O diffusion along the Σ17 (530)[001] symmetric tilt grain boundary in bcc Mo / RPBE (remark: the same calculation in r2SCAN missed its lab check) / segregation energy referenced to the solute's lowest-energy site in bulk Mo (negative values favor segregation): -2.09 eV